{"compound": "short-circuited metal-ferroelectric-metal capacitor with (001)-oriented Pca21 HfO2 and RuAl(110) electrodes", "system": "8 cation planes thick, CsCl-type RuAl strained to fit the film, abrupt single-domain model, polarization counted from cubic fluorite, polarized from bottom to top, with one O moved from the film's outermost layer into the electrode at the top interface, one per 79 Å², neutral cell, planes counted from the interface that the polarization points away from", "method": "r2SCAN+rVV10", "remark": "not checked against measurements", "defect-induced band-edge shift in cation plane 1 (referenced to EF) [eV]": -0.04, "defect-induced band-edge shift in cation plane 2 (referenced to EF) [eV]": -0.07, "defect-induced band-edge shift in cation plane 3 (referenced to EF) [eV]": -0.10, "defect-induced band-edge shift in cation plane 4 (referenced to EF) [eV]": -0.13, "defect-induced band-edge shift in cation plane 5 (referenced to EF) [eV]": -0.18, "defect-induced band-edge shift in cation plane 6 (referenced to EF) [eV]": -0.25}
{"compound": "a shorted capacitor of polar (Pca21) HfO2 (001) between Si-ended MoSi2(001) electrodes", "system": "8 cation planes thick, tetragonal MoSi2 strained to fit the film, abrupt single-domain model, polarization counted from cubic fluorite, polarized from bottom to top, with one O moved from the film's outermost layer into the electrode at the bottom interface, one per 52 Å², neutral cell, planes counted from the interface that the polarization points away from", "method": "r2SCAN+rVV10", "remark": "not checked against measurements", "defect-induced band-edge shift in cation plane 1 (referenced to EF) [eV]": -0.25, "defect-induced band-edge shift in cation plane 2 (referenced to EF) [eV]": -0.28, "defect-induced band-edge shift in cation plane 3 (referenced to EF) [eV]": -0.21, "defect-induced band-edge shift in cation plane 4 (referenced to EF) [eV]": -0.16, "defect-induced band-edge shift in cation plane 5 (referenced to EF) [eV]": -0.10, "defect-induced band-edge shift in cation plane 6 (referenced to EF) [eV]": -0.06}
{"compound": "MFM capacitor at V = 0 (film: Pca21 HfO2 (001), both electrodes: TiN (111) with Ti termination)", "system": "8 cation planes thick, rock-salt TiN strained to fit the film, abrupt single-domain model, polarization counted from cubic fluorite, polarized from bottom to top, with one O moved from the film's outermost layer into the electrode at the top interface, one per 79 Å², neutral cell, planes counted from the interface that the polarization points away from", "method": "r2SCAN+rVV10", "remark": "not checked against measurements; an electrode reconstructed; the defect may be spread over several sites", "defect-induced band-edge shift in cation plane 1 (referenced to EF) [eV]": -0.01, "defect-induced band-edge shift in cation plane 2 (referenced to EF) [eV]": -0.04, "defect-induced band-edge shift in cation plane 3 (referenced to EF) [eV]": -0.05, "defect-induced band-edge shift in cation plane 4 (referenced to EF) [eV]": -0.06, "defect-induced band-edge shift in cation plane 5 (referenced to EF) [eV]": -0.09, "defect-induced band-edge shift in cation plane 6 (referenced to EF) [eV]": -0.12}
{"compound": "TiN/Al0.67Sc0.33N/TiN stack in short circuit ((0001)-oriented wurtzite film, Ti-terminated (111) electrodes)", "system": "8 cation planes thick, ordered alloy with zigzag chains of the rarer cation, rock-salt TiN strained to fit the film, abrupt single-domain model, polarized from bottom to top, with one added H atom in the bottom electrode, one per 55 Å², neutral cell, planes counted from the interface that the polarization points away from", "method": "r2SCAN+rVV10", "remark": "not checked against measurements; the electrode is strained by up to 5.6%", "defect-induced band-edge shift in cation plane 1 (referenced to EF) [eV]": -0.02, "defect-induced band-edge shift in cation plane 2 (referenced to EF) [eV]": 0.00, "defect-induced band-edge shift in cation plane 3 (referenced to EF) [eV]": 0.00, "defect-induced band-edge shift in cation plane 4 (referenced to EF) [eV]": 0.00, "defect-induced band-edge shift in cation plane 5 (referenced to EF) [eV]": 0.00, "defect-induced band-edge shift in cation plane 6 (referenced to EF) [eV]": 0.00}
{"compound": "MFM capacitor at V = 0 (film: Pca21 Hf0.5Zr0.5O2 (001), both electrodes: NbN (111) with Nb termination)", "system": "8 cation planes thick, ordered alloy, rock-salt NbN strained to fit the film, abrupt single-domain model, polarization counted from cubic fluorite, polarized from bottom to top, with one O moved from the film's outermost layer into the electrode at the bottom interface, one per 79 Å², neutral cell, planes counted from the interface that the polarization points away from", "method": "r2SCAN+rVV10", "remark": "not checked against measurements; an electrode reconstructed; the defect may be spread over several sites", "defect-induced band-edge shift in cation plane 1 (referenced to EF) [eV]": -0.05, "defect-induced band-edge shift in cation plane 2 (referenced to EF) [eV]": -0.05, "defect-induced band-edge shift in cation plane 3 (referenced to EF) [eV]": -0.06, "defect-induced band-edge shift in cation plane 4 (referenced to EF) [eV]": -0.05, "defect-induced band-edge shift in cation plane 5 (referenced to EF) [eV]": -0.03, "defect-induced band-edge shift in cation plane 6 (referenced to EF) [eV]": -0.02}
{"compound": "a shorted capacitor of polar (Pca21) Hf0.5Zr0.5O2 (111) between Rh(111) electrodes", "system": "6 cation planes thick, ordered alloy, fcc Rh strained to fit the film, abrupt single-domain model, polarization counted from cubic fluorite, polarized from bottom to top, with one O vacancy just above cation plane 4 from the bottom (by its place in the cubic fluorite), on a site that is fourfold in the bulk, one per 45 Å², neutral cell, planes counted from the interface that the polarization points away from", "method": "r2SCAN+rVV10", "remark": "not checked against measurements", "defect-induced band-edge shift in cation plane 1 (referenced to EF) [eV]": -0.06, "defect-induced band-edge shift in cation plane 2 (referenced to EF) [eV]": -0.15, "defect-induced band-edge shift in cation plane 3 (referenced to EF) [eV]": -0.26, "defect-induced band-edge shift in cation plane 4 (referenced to EF) [eV]": -0.07, "defect-induced band-edge shift in cation plane 5 (referenced to EF) [eV]": -0.18, "defect-induced band-edge shift in cation plane 6 (referenced to EF) [eV]": -0.05}
{"compound": "short-circuited metal-ferroelectric-metal capacitor with (001)-oriented Pca21 HfO2 and IrAl(110) electrodes", "system": "8 cation planes thick, CsCl-type IrAl strained to fit the film, abrupt single-domain model, polarization counted from cubic fluorite, polarized from bottom to top, with one O moved from the film's outermost layer into the electrode at the top interface, one per 79 Å², neutral cell, planes counted from the interface that the polarization points away from", "method": "r2SCAN+rVV10", "remark": "not checked against measurements", "defect-induced band-edge shift in cation plane 1 (referenced to EF) [eV]": -0.02, "defect-induced band-edge shift in cation plane 2 (referenced to EF) [eV]": -0.04, "defect-induced band-edge shift in cation plane 3 (referenced to EF) [eV]": -0.07, "defect-induced band-edge shift in cation plane 4 (referenced to EF) [eV]": -0.09, "defect-induced band-edge shift in cation plane 5 (referenced to EF) [eV]": -0.12, "defect-induced band-edge shift in cation plane 6 (referenced to EF) [eV]": -0.14}
{"compound": "ferroelectric orthorhombic (Pca2_1) Hf0.5Zr0.5O2(111) sandwiched between short-circuited Ir(111) electrodes", "system": "6 cation planes thick, ordered alloy, fcc Ir strained to fit the film, abrupt single-domain model, polarization counted from cubic fluorite, polarized from bottom to top, with one O vacancy in the outermost layer at the bottom interface, one per 45 Å², neutral cell, planes counted from the interface that the polarization points away from", "method": "r2SCAN+rVV10", "remark": "not checked against measurements", "defect-induced band-edge shift in cation plane 1 (referenced to EF) [eV]": -0.03, "defect-induced band-edge shift in cation plane 2 (referenced to EF) [eV]": -0.13, "defect-induced band-edge shift in cation plane 3 (referenced to EF) [eV]": -0.08, "defect-induced band-edge shift in cation plane 4 (referenced to EF) [eV]": -0.05, "defect-induced band-edge shift in cation plane 5 (referenced to EF) [eV]": -0.03, "defect-induced band-edge shift in cation plane 6 (referenced to EF) [eV]": -0.01}